Crystal	Symmetry	Theory	Remark	Result
Ba2PbZn3O6	C2	GGA-PBE	-	average distance d_avg from Ba to the 4 nearest atoms 2.698 angstrom; average distance d_avg from Pb to the 4 nearest atoms 2.551 angstrom
Ba₂SrTiMoO₈	No. 160	GGA-PBEsol	doubtful	average distance d_avg from Ba to the 4 nearest atoms 2.684 angstrom